Computed values

r²SCAN predicts that Mn2TaGa in P4/mmm has an absolute local spin moment on Mn including SOC of 3.05 μ_B and an absolute local spin moment on Ta including SOC of 0.74 μ_B. r²SCAN predicts that Ba4Ir2O9 in P-3m1 has an average spin moment per Ir atom including induced moments of 1.99 μ_B.